First-principles data

r²SCAN+rVV10 gives hydroxyl-terminated m-HfO$_2$ ($\bar{1}$11), 2.3 terminal plus 2.3 bridging OH per nm², at a HF coverage of 0.8 per nm² (1.31 nm^2 surface supercell) (remark: from a provisional projection) a mean ICOHP per H-O bond, added H with 1 O neighbors of -8.40 eV and a mean BO(H–O) by ICOBI, added H bonded to 1 O of 0.64.
r²SCAN+rVV10 gives (0001)-oriented α-quartz SiO$_2$ taken from a bare surface of siloxane bridges to a loading of 4.9 adsorbed HCl per nm² (1.44 nm^2 surface supercell) (remark: a rebuilt layer, which a real surface needn't reach; from a provisional projection) a mean ICOHP per H-O bond, added H with 1 O neighbors of -9.11 eV and a mean BO(H–O) by ICOBI, added H bonded to 1 O of 0.75.
r²SCAN+rVV10 predicts that hydroxylated β-Ga2O3(010), with 5.8 terminal OH and 5.8 bridging OH per nm², after adsorbing 0.7 HCl per nm² (1.37 nm² cell) (remark: from a provisional projection) has a mean ICOHP per H-O bond, added H with 1 O neighbors of -9.22 eV and a mean BO(H–O) by ICOBI, added H bonded to 1 O of 0.76.
r²SCAN+rVV10 predicts that hydroxyl-terminated alpha-Al$_2$O$_3$ (0001) (15.3 bridging OH per nm²) at a HF coverage of 4.4 per nm² (1.37 nm^2 surface supercell) (remark: a rebuilt layer, which a real surface needn't reach; from a provisional projection) has a mean ICOHP per H-O bond, added H with 1 O neighbors of -9.24 eV and a mean BO(H–O) by ICOBI, added H bonded to 1 O of 0.78.
r²SCAN+rVV10 predicts that initially bare amorphous InGaZnO4, after adsorbing 0.9 HF per nm² (1.16 nm² cell) (remark: from a provisional projection; one patch of a glass that a learned potential made) has a mean ICOHP per H-O bond, added H with 1 O neighbors of -9.22 eV and a mean BO(H–O) by ICOBI, added H bonded to 1 O of 0.77.
r²SCAN+rVV10 gives surface-fluorinated rutile-type SnO$_2$(110) with initial F densities of 4.7 nm⁻² (terminal) and 4.7 nm⁻² (bridging), after HF adsorption to 4.7 nm⁻² (1.29 nm^2 surface supercell) (remark: a rebuilt layer, which a real surface needn't reach; from a provisional projection; sensitive to the slab's thickness) a mean ICOHP per H-O bond, added H with 1 O neighbors of -9.01 eV and a mean BO(H–O) by ICOBI, added H bonded to 1 O of 0.70.
r²SCAN+rVV10 predicts that the hydroxylated MgO(111) surface (13.1 bridging OH per nm²) after adsorption of 2.2 HF per nm² (0.92 nm^2 surface supercell) (remark: a rebuilt layer, which a real surface needn't reach; from a provisional projection) has a mean ICOHP per H-O bond, added H with 1 O neighbors of -9.25 eV and a mean BO(H–O) by ICOBI, added H bonded to 1 O of 0.80.
r²SCAN+rVV10 predicts that initially bare α-MoO3(010), after adsorbing 10.8 HF per nm² (1.29 nm² cell) (remark: a rebuilt layer, which a real surface needn't reach; from a provisional projection; the slab may be too thin) has a mean ICOHP per H-O bond, added H with 1 O neighbors of -9.06 eV and a mean BO(H–O) by ICOBI, added H bonded to 1 O of 0.70.